crystal, case, method, remark, initial-state Ga 1s binding-energy shift (relative to its element's mean in the defect-free film) [eV], initial-state Ga 1s binding-energy shift (relative to the same atom without the defect) [eV]
InGaZnO4 in the amorphous state, "Ga atom (bonded to 5 O; 3.96 Å from the defect) at an O vacancy holding one H (charge +1; as H on metal; the missing O was bonded to 2 In, 1 Ga and 1 Zn; nearest metals Ga at 1.7 Å, In at 2.4 Å, Zn at 2.6 Å, In at 2.8 Å and Zn at 3.2 Å)", r2SCAN meta-GGA, "not checked against measurements; a learned potential made the glass; without the cell's charged background, about 0.2 eV higher per unit of positive charge; with the core hole its sign may differ", 0.10, -0.03